Q: What does r2SCAN + T-matrix and Boltzmann transport give for Co on C's site in 3C-SiC (F-43m) (charge +1, Co relaxed off the site, like an interstitial beside a vacancy, no free-carrier scattering) (remark: this method missed its lab check on dopants that give free carriers; the defect's scattering is probably a little low; may not be converged in the phonon mesh)?
A: The defect density threshold for 10% suppression of κph at T = 300 K is 2.5e+18 per cm³ and the defect density threshold for 50% suppression of κph at T = 300 K is 3.7e+19 per cm³.

Q: What does HSE06 (partly with r2SCAN force constants) + T-matrix and Boltzmann transport give for O_P in ZB indium phosphide (charge state +1, free-carrier scattering neglected) (remark: the same calculation in r2SCAN missed its lab check on dopants that give free carriers; the defect's scattering is probably a little low; the change in the bonds probably reaches beyond the atoms calculated)?
A: The defect density threshold for 10% suppression of κph at T = 300 K is 1.5e+19 per cm³ and the defect density threshold for 50% suppression of κph at T = 300 K is 2.2e+20 per cm³.

Q: What does HSE06 (partly with r2SCAN force constants) + T-matrix and Boltzmann transport give for O_i in c-boron nitride (q = +1, 1 unpaired spin, without phonon-carrier scattering) (remark: the same calculation in r2SCAN missed its lab check on dopants that give free carriers; the defect's scattering is probably a little low; leaves out scattering by the defect's spin or reorientation; from a small supercell, whose images affect the defect strongly)?
A: The defect density threshold for 10% suppression of κph at T = 300 K is 7e+18 per cm³ and the defect density threshold for 50% suppression of κph at T = 300 K is 1.2e+20 per cm³.

Task: estimate the HSE06 (partly with r2SCAN force constants) + T-matrix and Boltzmann transport result for a vacancy on B's site in cubic BAs (F-43m) (charge -3, no free-carrier scattering) (remark: the same calculation in r2SCAN missed its lab check on dopants that give free carriers; from a small supercell, whose images affect the defect strongly; a lower structure may have been missed; this charge state may not be the stable one).
Answer: defect density threshold for 10% suppression of κph at T = 300 K 2.8e+17 per cm³ and defect density threshold for 50% suppression of κph at T = 300 K 2.9e+18 per cm³